Simulation summary

## LaYRuPd [F-43m], (110) surface, 4.9 Å film
PBEsol+DMFT results
calculated VBM–CBM gap: 0.00 eV